Computed values

With r2SCAN+rVV10 with HSE06 band edges, we obtain for TiB2(0001) on top of GeF2(101) (remark: this method failed a lab check: a barrier's change between two metals on one substrate) an electron barrier of 3.08 eV and a hole barrier of 2.06 eV. Calculations on SrF2(111)/InP(111)B, fit 2 with r2SCAN+rVV10 yield a work of separation of 0.469 J/m², a shortest distance across of 2.38 Å and an interface dipole of -1.01 eV. Calculations on 1L-WS2 on a Ru(0001) electrode with r2SCAN+rVV10 with HSE06 band edges (remark: this method failed a lab check: a barrier's change between two contacts, against spectra) yield an electron barrier of 0.711 eV and a hole barrier of 1.36 eV. Calculations on the ZnGeN2(010)/Cu2ZnSnS4(100) heterojunction, fit 2 with r2SCAN+rVV10 with HSE06 band edges yield a valence offset (film less substrate) of -1.74 eV and a conduction offset (film less substrate) of 0.191 eV. Calculations on the Be2C(111)/InP(111)A heterojunction, fit 2 with r2SCAN+rVV10 with HSE06 band edges yield a valence offset (film less substrate) of 0.220 eV and a conduction offset (film less substrate) of 0.747 eV. Calculations on Ge2Sb2Te5(0001)/rhombohedral Al2O3(0001) with r2SCAN+rVV10 yield a work of separation of 0.428 J/m², a shortest distance across of 2.98 Å and an interface dipole of -0.675 eV. With HSE06+SOC, we obtain for Ge/Al0.0625Ga0.9375As0.375P0.625, pseudomorphic on GaAs(110) a hole barrier from the first layer into the second of 0.826 eV, a theoretical first layer's gap of 0.711 eV and a theoretical second layer's gap of 1.73 eV. Calculations on the Pb2ZrTiO6(110) [perovskite (100)]/PdSe2(001) heterojunction with r2SCAN+rVV10 with HSE06 band edges yield a valence offset (film less substrate) of -0.625 eV. With r²SCAN, we obtain for PdCoO2 deposited on Si(110) an interface energy of -5.24 J/m². With r2SCAN+rVV10, we obtain for t-ZrO2(100)/Ba2HfS4(001), fit 2 a work of separation of 0.671 J/m², a shortest distance across of 2.67 Å and an interface dipole of 0.453 eV. Calculations on Al(100)/TiH2(101), fit 2 with r2SCAN+rVV10 yield a work of separation of 1.90 J/m², a shortest distance across of 1.90 Å and a contact potential of 0.144 eV. Calculations on SrNb4O6(001)/Au(100) with r2SCAN+rVV10 yield a work of separation of 1.68 J/m², a shortest distance across of 3.35 Å and a contact potential of -3.38 eV. Calculations on NaCl(100)/Gd3BiO3(100) with r2SCAN+rVV10 yield a work of separation of 0.457 J/m², a shortest distance across of 2.33 Å and an interface dipole of -1.07 eV. Calculations on Ag(100)/InSe(0001) (P6_3/mmc) with r2SCAN+rVV10 (remark: this method failed a lab check: work of separation) yield a work of separation of 0.592 J/m². With r2SCAN with HSE06 band edges, we obtain for TiSi2 deposited on Ge(100) an electron barrier of 0.390 eV and a hole barrier of 0.263 eV. Calculations on SiC2N4(100)/CaO(100) with r2SCAN+rVV10 yield a work of separation of 1.41 J/m², a shortest distance across of 1.66 Å and an interface dipole of 4.06 eV. Calculations on PtTe2(0001)/WSe2(0001) with r2SCAN+rVV10 yield a shortest distance across of 3.63 Å and an interface dipole of 0.0165 eV. Calculations on a bilayer with MgAl2S4 on top of PtTe2 with r2SCAN+rVV10 with HSE06 band edges (remark: this method failed a lab check: barrier for holes) yield a hole barrier from the lower sheet into the upper of 1.44 eV. Calculations on NbB(001)/Mg4Ta2O9(0001) with r2SCAN+rVV10 (remark: this method failed a lab check: work of separation) yield a work of separation of 1.68 J/m². With r2SCAN+rVV10 with HSE06 band edges, we obtain for rock-salt NbN(100) on top of HfSe2(0001) (remark: this method failed a lab check: a barrier's change between two metals on one substrate) an electron barrier of 0.157 eV and a hole barrier of 0.842 eV. Calculations on the TeO2(101)/RbLaSe2(10-14) heterojunction with r2SCAN+rVV10 with HSE06 band edges yield a valence offset (film less substrate) of -1.66 eV and a conduction offset (film less substrate) of -0.401 eV. Calculations on In0.125Ga0.875As/In0.5625Ga0.4375P, pseudomorphic on GaAs(001) with HSE06+SOC yield an electron barrier from the first layer into the second of 0.251 eV, a hole barrier from the first layer into the second of 0.495 eV, a theoretical first layer's gap of 1.09 eV and a theoretical second layer's gap of 1.84 eV. With r2SCAN+rVV10 with HSE06 band edges, we obtain for the BaSe3(001)/MgS(100) heterojunction a valence offset (film less substrate) of -0.706 eV and a conduction offset (film less substrate) of -2.68 eV. With r2SCAN+rVV10, we obtain for I4/mcm W2B(001) on I4/mmm Ba2ZrS4(001) a shortest distance across of 2.44 Å and an interface dipole of 2.98 eV.